First-principles data

Formula  Symmetry  Functional  Re ε_r at 633 nm wavelength  Imaginary relative permittivity (2nk) at 633 nm
orthorhombic CaNiGe2  Cmcm  DFT-r2SCAN  -0.83  11